Calculated properties

crystal & system & method & remark & average Bader charge of added O bonded to 4 Al, at least one of which lies more than 0.6 Å above it [e] & average O-Al bond length for added O bonded to 4 Al (at least one of them more than 0.6 Å above the O) [Å] \\
\hline
O adsorbed on clean Al(111), coverage 29.0 nm⁻² & cell area 0.83 nm² & r²SCAN+rVV10 & a rebuilt layer, which a real surface needn't reach & -1.76 & 1.912 \\